Simulation summary

According to r2SCAN, Li2ReO3 (C2/m) has a net magnetic moment μ of 0.00 Bohr magnetons per atom. At the r2SCAN level, orthorhombic CuCr2Te2SeCl (Ima2, orthorhombic) shows a net magnetic moment μ of 0.86 Bohr magnetons per atom.